DFT results

| Compound | Case | Theory | Remark | ΔE_seg for the lowest-energy segregation site, bulk RhAl substitutional reference (negative = attractive) [eV] |
|---|---|---|---|---|
| Cl substituting for Al at the Σ5 (310)[001] symmetric tilt grain boundary in RhAl with the CsCl structure | one solute atom per 0.84 nm² | PBEsol | not checked against measurements; the solute relaxes over 1 Å off that site | -1.91 |